GGA-PBEsol run on Hf₃Co₃GeSi₂ in P-62m (remark: doubtful: it includes the strain energy of another functional's geometry) finished: heat of formation = -0.79 eV atom⁻¹
PET-OMat-S (machine-learned potential) run on Mn2HgTe3 in I-4m2 (remark: not the ground state) finished: heat of formation = -0.12 eV atom⁻¹
TPSS run on GeSb₂Te₄ in I-4m2 (remark: doubtful: it includes the strain energy of another functional's geometry) finished: heat of formation = -0.01 eV atom⁻¹ [measured: GeSb2Te4 (phase not stated): formation enthalpy = -92 kJ/mol]
WC run on ordered Ta₀.₅Nb₀.₅P in P3m1 (remark: doubtful: it includes the strain energy of another functional's geometry) finished: heat of formation = -0.64 eV atom⁻¹
GGA-PBEsol run on Hf₄Zr₂SiGeO₁₆ in P-4m2 finished: heat of formation = -3.13 eV atom⁻¹
r²SCAN run on Pd9In2Sn in P-3m1 finished: heat of formation = -0.48 eV atom⁻¹
GGA-PBEsol run on hexagonal Pd₂Si finished: heat of formation = -0.76 eV atom⁻¹ [measured: formation enthalpy = -240 kJ/mol, or -0.828 eV/atom (298 K)]
GGA-PBE run on CSi2O6 in C222 (remark: doubtful: it includes the strain energy of another functional's geometry) finished: heat of formation = -1.99 eV atom⁻¹
GGA-PBEsol run on HfTi₂SiO₈ in Pm finished: heat of formation = -3.11 eV atom⁻¹
GGA-PBE run on Na₁₂Au₂CuAgO₈ in Amm2 finished: heat of formation = -1.08 eV atom⁻¹
revTPSS run on TaVO₅ in I4mm (remark: doubtful: it includes the strain energy of another functional's geometry) finished: heat of formation = -2.27 eV atom⁻¹
GGA-PBE run on ordered Zr₀.₂₅Ti₀.₇₅Si in Pmm2 finished: heat of formation = -0.51 eV atom⁻¹
LDA run on RbKAl₂H₈ in Cmmm finished: heat of formation = -0.29 eV atom⁻¹
RPBE run on Co₁₀Pt₅Ni in Pm (remark: doubtful: it includes the strain energy of another functional's geometry) finished: heat of formation = -0.04 eV atom⁻¹
vdW-DF-C09 run on LuInTe2 in I4/mcm (remark: doubtful: it includes the strain energy of another functional's geometry) finished: heat of formation = -0.73 eV atom⁻¹
PET-OMat-S (machine-learned potential) run on TaMnC in I-4m2 (remark: not the ground state) finished: heat of formation = -0.13 eV atom⁻¹
GGA-PBEsol run on Rb₅PI₂ in P4/mmm finished: heat of formation = -0.76 eV atom⁻¹
GGA-PBEsol run on ordered Sc₀.₈In₀.₂N in Immm finished: heat of formation = -1.59 eV atom⁻¹
RPBE run on Pb2ZrRuO6 in P4mm finished: heat of formation = -1.70 eV atom⁻¹
GGA-PBE run on AlGe₂TaO₆ in Fm-3m (remark: doubtful: it includes the strain energy of another functional's geometry) finished: heat of formation = -1.89 eV atom⁻¹
GGA-PBE run on ordered W₀.₅Mo₀.₅N in P3m1 finished: heat of formation = -0.12 eV atom⁻¹
r²SCAN run on Mo2GeSi3 in Amm2 (remark: doubtful: it includes the strain energy of another functional's geometry) finished: heat of formation = -0.36 eV atom⁻¹
MACE-MPA-0 (machine-learned potential) run on CoPt₂Al₂ in Imm2 finished: heat of formation = -0.54 eV atom⁻¹
PET-OMat-S (machine-learned potential) run on CoCuGa₂ in Pmn2₁ finished: heat of formation = -0.12 eV atom⁻¹